First-principles data

gas-phase dissociative electron attachment e⁻ + AlMe(tBu) → Al(tBu) + CH3⁻
functional: PBE0-D3(BJ)//ωB97X-D3(BJ)
remark: not checked against measurements
thermochemical onset at 0 K: 2.06 eV

gas-phase dissociative electron attachment e⁻ + GaMe2(Me-amd) → GaMe2⁻ + Me-amd, Me-amd: N,N'-dimethylacetamidinato
functional: r²SCAN-D4//ωB97X-D3(BJ)
remark: not checked against measurements
thermochemical onset at 0 K: 3.07 eV

gas-phase DEA reaction F3NO + e⁻ → NF3 + O⁻
functional: ωB97M-V//ωB97X-D3(BJ)
remark: not checked against measurements
thermochemical onset at 0 K: 1.42 eV

gas-phase dissociative electron attachment e⁻ + GeCl(OMe) → Ge(OMe)⁻ + Cl
functional: CCSD(T)//ωB97X-D3(BJ)
remark: not checked against measurements
thermochemical onset at 0 K: 3.58 eV

electron-induced heterolytic cleavage CH2 → CH⁺ + H⁻ in the gas phase
functional: ωB97M-V//ωB97X-D3(BJ)
remark: not checked against measurements
thermochemical onset at 0 K: 14.20 eV

gas-phase dissociative ionization e⁻ + IrCp(NCMe) → Ir(NCMe) + Cp⁺ + 2 e⁻, NCMe: acetonitrile
functional: B2GP-PLYP-D3(BJ)//ωB97X-D3(BJ)
remark: not checked against measurements
thermochemical onset at 0 K: 11.82 eV

gas-phase electron–SiF2ClI collision process yielding the SiF2I⁺ fragment ion, a neutral Cl atom and 2 free electrons
functional: CCSD(T)//ωB97X-D3(BJ)
remark: not checked against measurements
thermochemical onset at 0 K: 12.86 eV

gas-phase dissociative electron attachment e⁻ + SnH3(NEt2) → SnH3 + NEt2⁻
functional: B2GP-PLYP-D3(BJ)//ωB97X-D3(BJ)
remark: not checked against measurements
thermochemical onset at 0 K: 1.91 eV

gas-phase reaction e + CrOCl3 → CrCl3 + O⁺ + 2e
functional: PBE0-D3(BJ)//ωB97X-D3(BJ)
remark: not checked against measurements
thermochemical onset at 0 K: 17.48 eV

reaction Sb(CF3)3(g) + e⁻ → Sb(CF3)2⁻(g) + CF3⁺(g) + e⁻
functional: r²SCAN-D4//ωB97X-D3(BJ)
remark: not checked against measurements
thermochemical onset at 0 K: 8.96 eV

dissociative electron attachment to gas-phase CoOF2 yielding CoF2⁻ + O
functional: CCSD(T)//ωB97X-D3(BJ)
remark: not checked against measurements; some of this molecule's thresholds have a large triples correction; spin-contaminated
thermochemical onset at 0 K: 0.15 eV

dissociative electron attachment to gas-phase InCl3(CO) yielding InCl2(CO)⁻ + Cl
functional: B2GP-PLYP-D3(BJ)//ωB97X-D3(BJ)
remark: not checked against measurements
thermochemical onset at 0 K: 0.51 eV

gas-phase dissociative ionization e⁻ + HfF4(NCMe) → HfF3(NCMe) + F⁺ + 2 e⁻, NCMe: acetonitrile
functional: ωB97M-V//ωB97X-D3(BJ)
remark: not checked against measurements
thermochemical onset at 0 K: 24.02 eV

gas-phase ion-pair formation e⁻ + InMe3 → InMe2⁺ + CH3⁻ + e⁻
functional: PBE0-D3(BJ)//ωB97X-D3(BJ)
remark: not checked against measurements
thermochemical onset at 0 K: 8.48 eV

gas-phase electron–MnI(CO)5 collision process yielding the Mn(CO)5⁺ fragment ion, a neutral I atom and 2 free electrons
functional: B2GP-PLYP-D3(BJ)//ωB97X-D3(BJ)
remark: not checked against measurements
thermochemical onset at 0 K: 10.25 eV

reaction NbCl5(NH3)(g) + e⁻ → NbCl5⁻(g) + NH3⁺(g) + e⁻
functional: PBE0-D3(BJ)//ωB97X-D3(BJ)
remark: not checked against measurements
thermochemical onset at 0 K: 7.93 eV

gas-phase DEA reaction TaHF4 + e⁻ → TaF4 + H⁻
functional: r²SCAN-D4//ωB97X-D3(BJ)
remark: not checked against measurements
thermochemical onset at 0 K: 2.21 eV

reaction MgCl(NH2)(g) + e⁻ → MgCl(g) + NH2⁻(g)
functional: PBE0-D3(BJ)//ωB97X-D3(BJ)
remark: not checked against measurements
thermochemical onset at 0 K: 2.79 eV

gas-phase reaction e + C5F10O → (CF3)2CFC(O)CF2 + F⁺ + 2e, parent molecule: perfluoro(3-methyl-2-butanone)
functional: ωB97M-V//ωB97X-D3(BJ)
thermochemical onset at 0 K: 22.19 eV

gas-phase dissociative electron attachment e⁻ + GeMe3(NSi2H6) → GeMe2(NSi2H6)⁻ + CH3
functional: PBE0-D3(BJ)//ωB97X-D3(BJ)
remark: not checked against measurements
thermochemical onset at 0 K: 1.51 eV

the gas-phase dissociative electron attachment e⁻ + FeI(CO)4 → Fe(CO)4 + I⁻
functional: r²SCAN-D4//ωB97X-D3(BJ)
remark: not checked against measurements; a ground state's spin is unsure
thermochemical onset at 0 K: -0.82 eV

gas-phase dissociative electron attachment e⁻ + Co(allyl)(CO)3 → Co(CO)3⁻ + allyl
functional: ωB97M-V//ωB97X-D3(BJ)
remark: not checked against measurements; far from the other functionals; the double hybrid and the other functionals disagree
thermochemical onset at 0 K: 0.84 eV

gas-phase dissociative electron attachment e⁻ + WCpH2 → WH2 + Cp⁻
functional: B2GP-PLYP-D3(BJ)//ωB97X-D3(BJ)
remark: not checked against measurements; a ground state's spin is unsure
thermochemical onset at 0 K: 2.64 eV

reaction SiF2(NCO)(g) + e⁻ → SiF2(g) + NCO⁻(g)
functional: B2GP-PLYP-D3(BJ)//ωB97X-D3(BJ)
remark: not checked against measurements
thermochemical onset at 0 K: -0.47 eV

the gas-phase dissociative electron attachment e⁻ + AlMe2Cl → AlMe2 + Cl⁻
functional: PBE0-D3(BJ)//ωB97X-D3(BJ)
remark: not checked against measurements
thermochemical onset at 0 K: 1.63 eV

gas-phase reaction e + RhClBr → RhCl + Br⁺ + 2e
functional: B2GP-PLYP-D3(BJ)//ωB97X-D3(BJ)
remark: not checked against measurements
thermochemical onset at 0 K: 14.16 eV

gas-phase ion-pair formation e⁻ + InH2(OSiMe3) → InH(OSiMe3)⁺ + H⁻ + e⁻
functional: PBE0-D3(BJ)//ωB97X-D3(BJ)
remark: not checked against measurements
thermochemical onset at 0 K: 8.94 eV

cleavage of the SiH2–vinyl bond upon electron attachment to the isolated molecule to give SiH2 and the C2H3⁻ anion
functional: PBE0-D3(BJ)//ωB97X-D3(BJ)
remark: not checked against measurements
thermochemical onset at 0 K: 2.83 eV

the gas-phase dissociative ionization e⁻ + IrCp(C2H4)(CO) → IrCp(CO) + C2H4⁺ + 2 e⁻
functional: ωB97M-V//ωB97X-D3(BJ)
remark: not checked against measurements; a ground state's spin is unsure
thermochemical onset at 0 K: 12.82 eV

gas-phase dissociative ionization e⁻ + SiMe(NMe2)3 → Si(NMe2)3 + CH3⁺ + 2 e⁻
functional: PBE0-D3(BJ)//ωB97X-D3(BJ)
remark: not checked against measurements
thermochemical onset at 0 K: 13.76 eV

gas-phase electron–InH2(OH2) collision process yielding the InH(OH2)⁺ fragment ion, a neutral H atom and 2 free electrons
functional: CCSD(T)//ωB97X-D3(BJ)
remark: not checked against measurements
thermochemical onset at 0 K: 8.71 eV

gas-phase dissociative ionization e⁻ + NbO(OMe)2 → NbO(OMe)⁺ + OCH3 + 2 e⁻
functional: ωB97M-V//ωB97X-D3(BJ)
remark: not checked against measurements
thermochemical onset at 0 K: 11.82 eV